Task: estimate the r²SCAN result for CuAu-I GaAlAs2.
Answer: energy spacing of the two uppermost valence bands 0.00 eV

Q: What does r²SCAN give for Mn21Si2C6 (R3)?
A: The ρλ figure of merit along the worst transport axis is 48.0 ×10⁻¹⁶ Ω m² and the current spin polarization is 11 %.

Q: What does r²SCAN give for ScSe2 (C2/m)?
A: The formation energy is -1.54 eV atom⁻¹.

Task: estimate the r²SCAN result for Y5AsSe4 (Immm).
Answer: mean atomic volume 24.0 Å³/atom

Task: estimate the r²SCAN result for CaY5Al4 (P4/mmm).
Answer: L* 81, CIE a* 0.00, b* value 2 and CIELAB chroma 2

Q: What does HSE06 give for Rb2Y2Te3S (P3m1)?
A: The calculated minimum direct energy gap is 2.70 eV, the calculated band gap with SOC is 1.52 eV and the calculated direct band gap with SOC is 2.38 eV.

Q: What does r²SCAN give for RuPt2 (I4/mmm)?
A: The 400–700 nm absorption cross section per volume of a sphere in water in the small-particle limit is 8.2 μm²/μm³ and the 700–1350 nm absorption cross section per volume of a sphere in water in the small-particle limit is 1.8 μm²/μm³.

Task: estimate the r²SCAN result for Ti6Mo2Zn (C2/m).
Answer: bare plasma frequency ω_pl 2.28 eV, Fermi-surface rms average of v_F 1.99 ×10⁵ m/s, figure of merit ρ_0λ 20.4 ×10⁻¹⁶ Ω m², minimum plasma frequency 2.00 eV, largest principal value of ω_p 2.52 eV and product of resistivity and electron mean free path along the most favourable axis 17.2 ×10⁻¹⁶ Ω m²

Q: What does r²SCAN give for Ti3Ir3Al2 (R3m)?
A: The magnetic moment is 0.00 μ_B/atom.

Task: estimate the r²SCAN result for HfZr3Bi2As2 (P3m1).
Answer: N_5d(E_F) of Hf in states/(eV·Hf atom) 0.44, N_4d(E_F) of Zr in states/(eV·Zr atom) 0.49, N_6s(E_F) of Bi in states/(eV·Bi atom) 0.005, N_6p(E_F) of Bi in states/(eV·Bi atom) 0.039, N_4s(E_F) of As in states/(eV·As atom) 0.001 and N_4p(E_F) of As in states/(eV·As atom) 0.021

Task: estimate the r²SCAN result for La2Y3In4 (P21/c).
Answer: average net Bader charge per La atom 1.37 e, average net Bader charge per Y atom 1.51 e and average net Bader charge per In atom -1.82 e

Task: estimate the r²SCAN result for Dy2Rh3Ge5 (Ibam).
Answer: shortest Rh–Ge bond length 2.37 Å and shortest Dy–Ge bond length 2.96 Å

Task: estimate the r2SCAN shifted to the HSE06 gap + SOC result for Sr2CdBiAs (Cmc21).
Answer: calculated optical absorption onset relative to E_g 0.26 eV, lowest photon energy with direct absorption coefficient α_dir ≥ 10 μm⁻¹ 1.90 eV, optical absorption coefficient for vertical transitions at a wavelength of 589 nm 15 per μm and theoretical maximum power conversion efficiency of a 0.5 μm thick solar cell from direct absorption 9.6 %

Task: estimate the r²SCAN result for K2GdF6 (P-62m).
Answer: electron occupation of the 3p subshell per potassium atom 6.0, centroid of the occupied K 3p PDOS (E_VBM = 0) -9.20 eV, electron occupation of the 5d subshell per gadolinium atom 0.9, centroid of the occupied Gd 5d PDOS (E_VBM = 0) -2.09 eV, electron occupation of the 4f subshell per gadolinium atom 7.0 and centroid of the occupied Gd 4f PDOS (E_VBM = 0) -0.53 eV

Q: What does r²SCAN give for Y2ZnAl3 (P63/mmc)?
A: The mean atomic volume is 19.9 Å³/atom.

Q: What does r²SCAN give for SrCa2(TeO3)3 (P21)?
A: The mean atomic volume is 17.7 Å³/atom.